Calculated properties

formula & symmetry & system & theory & remark & result \\
\hline
monoclinic SnCl$_2$ & C2/m, #12 & isolated sheet, 1 monolayer & DFT-LDA & - & hole effective mass (harmonic mean over directions) 2.522 m_e \\
rhombohedral GeI$_2$ & R$\bar{3}$m, #166 & - & DFT (r2SCAN) & - & hole effective mass (harmonic mean over directions) 1.510 m_e \\
monoclinic CsTaCl$_6$ & C2/m, #12 & - & vdW-DF-C09 & doubtful: it relaxed to a cell whose proportions differ from the given one's by over 8% & hole effective mass (harmonic mean over directions) 1.321 m_e \\
rhombohedral ZnHfN$_2$ & R$\bar{3}$m, #166 & - & DFT (r2SCAN) & - & hole effective mass (harmonic mean over directions) 0.500 m_e \\
triclinic Ba$_4$Si$_2$Te$_5$S$_3$ & P1, #1 & - & TASK & - & hole effective mass (harmonic mean over directions) 1.233 m_e \\
tetragonal LiAgAlGaS$_4$ & I$\bar{4}$, #82 & - & rSCAN & - & hole effective mass (harmonic mean over directions) 1.525 m_e; ΔE$_{mix}$ vs. I$\bar{4}$ LiAgAl$_2$S$_4$ and I$\bar{4}$ LiAgGa$_2$S$_4$ 2.139 meV per atom \\
monoclinic Al$_4$SeS$_3$Te$_2$ & Cm, #8 & - & MS0 & - & hole effective mass (harmonic mean over directions) 1.861 m_e; ΔE$_{mix}$ vs. I41md Al$_2$Se$_2$Te and I41md Al$_2$S$_2$Te 1.418 meV per atom \\
monoclinic InTaO$_4$ & C2, #5 & - & DFT (r2SCAN) & doubtful & hole effective mass (harmonic mean over directions) 3.353 m_e \\
orthorhombic BaCaSnP$_2$ & Cmc2$_1$, #36 & - & DFT (r2SCAN) & doubtful & hole effective mass (harmonic mean over directions) 0.362 m_e \\
MgCdHgS3 & Imm2 & - & DFT (r2SCAN) & - & hole effective mass (harmonic mean over directions) 0.414 m_e \\
monoclinic In$_4$GaP$_2$As$_3$ & C2, #5 & - & DFT (r2SCAN) & - & hole effective mass (harmonic mean over directions) 0.104 m_e \\
trigonal NaLi$_3$C$_2$O$_6$ & P$\bar{3}$m1, #164 & - & DFT (PBEsol) & doubtful & hole effective mass (harmonic mean over directions) 1.701 m_e \\
HfZr7N8O4 & Imm2 & - & DFT (r2SCAN) & doubtful & hole effective mass (harmonic mean over directions) 0.618 m_e \\
triclinic Al$_2$Ga$_4$AsP$_5$ & P1, #1 & - & DFT (r2SCAN) & - & hole effective mass (harmonic mean over directions) 0.323 m_e; 50th-percentile optical transition energy 4.903 eV; ΔE$_{mix}$ vs. R3 Ga$_6$AsP$_5$ and R3 Al$_6$AsP$_5$ 1.990 meV per atom \\
Ca2BiF & P4/nmm & - & r2SCAN+D3(BJ)-ATM+SOC & - & hole effective mass (harmonic mean over directions) 0.270 m_e \\
triclinic Ag$_4$Ga$_4$Se$_3$S$_5$ & P1, #1 & - & PBEsol+D3 & - & hole effective mass (harmonic mean over directions) 0.328 m_e \\
trigonal Ba$_2$AlGa$_3$O$_8$ & P3, #143 & - & WC & doubtful & hole effective mass (harmonic mean over directions) 2.196 m_e \\
triclinic Cu$_3$AgNb$_4$O$_{12}$ & P1, #1 & - & SG4 & doubtful & hole effective mass (harmonic mean over directions) 2.572 m_e \\
monoclinic ordered WS$_{1.5}$Te$_{0.5}$ & C2/m, #12 & isolated sheet, 2 layers thick & r2SCAN-L & - & hole effective mass (harmonic mean over directions) 0.768 m_e \\
monoclinic Cu$_2$HgSiSeSTe$_2$ & Cm, #8 & - & DFT (r2SCAN) & - & hole effective mass (harmonic mean over directions) 0.269 m_e; ΔE$_{mix}$ vs. Fmm2 Cu$_2$HgSiS$_2$Te$_2$ and Fmm2 Cu$_2$HgSiSe$_2$Te$_2$ -1.897 meV per atom \\
monoclinic HfZrS$_2$Se$_2$ & Pm, #6 & isolated sheet, 1 monolayer & optB88-vdW & - & hole effective mass (harmonic mean over directions) 0.211 m_e \\
Bi2SSeTe & P2_1/m & - & r2SCAN+D3(BJ) & - & hole effective mass (harmonic mean over directions) 0.222 m_e \\
orthorhombic Hf$_3$ZrN$_4$O$_2$ & Amm2, #38 & - & DFT (r2SCAN) & doubtful & hole effective mass (harmonic mean over directions) 0.567 m_e \\
monoclinic MgBrAt & C2/m, #12 & - & DFT-LDA & doubtful & hole effective mass (harmonic mean over directions) 0.638 m_e \\
orthorhombic Sn$_2$ZnO$_3$ & Pmn2$_1$, #31 & - & DFT-LDA & - & hole effective mass (harmonic mean over directions) 0.424 m_e \\
trigonal CsZnInCl$_6$ & P312, #149 & - & DFT (r2SCAN) & doubtful & hole effective mass (harmonic mean over directions) 2.853 m_e \\
orthorhombic CaMg$_2$CdTe$_3$Se & Immm, #71 & - & DFT (PBEsol) & doubtful & hole effective mass (harmonic mean over directions) 0.891 m_e \\
monoclinic CsFeI$_2$Br & C2/m, #12 & - & DFT (r2SCAN) & doubtful & hole effective mass (harmonic mean over directions) 4.460 m_e \\
NaAgTeI6 & R3 & - & r2SCAN+rVV10 & doubtful & hole effective mass (harmonic mean over directions) 1.441 m_e \\
Ba2AuP & R-3m & - & DFT (r2SCAN) & doubtful & hole effective mass (harmonic mean over directions) 1.142 m_e \\
Ca4PBr5 & C2/m & - & DFT-LDA & - & hole effective mass (harmonic mean over directions) 0.820 m_e \\
CsAsF4 & C2 & - & r2SCAN-L & doubtful & hole effective mass (harmonic mean over directions) 6.715 m_e \\